Computed values

[PBEsol] W3TaSe6Te2 (space group P-6m2): DOS within ~0.4 eV of E_F = 0.232 states/eV per atom
[PBE] CuSSe (space group Pca2_1, No. 29), +3% biaxial strain in the (001) plane: DOS within ~0.4 eV of E_F = 0.582 states/eV per atom, energy relative to the unstrained structure = 8.261 meV per atom, mean biaxial stress (tension positive) = 2.037 GPa